First-principles data

| Crystal | System | Functional | Remark | s-orbital spin population in the atom's PAW sphere [electrons] | Spin-up minus spin-down p occupancy of the atom's PAW sphere [electrons] | Local d spin magnetization in the PAW sphere [electrons] |
|---|---|---|---|---|---|---|
| a-InGaZnO4 at a low density of 5.53 g/cm³ | In atom (neighbours O at 2.09, 2.10, 2.17, 2.21, 2.32 and 2.40 Å; nearest metal Zn at 3.06 Å; 7.09 Å from the defect) at an O vacancy holding one H (charge 0; as H on metal; the missing O was bonded to 1 In, 2 Ga and 1 Zn; nearest metals Ga at 1.8 Å, In at 2.5 Å, Ga at 2.6 Å, Zn at 2.6 Å and Zn at 3.3 Å) | r2SCAN | a learned potential made the glass; it may ionize in a larger cell; this form is never the stable one in HSE06 | 0.002 | 0.000 | 0.000 |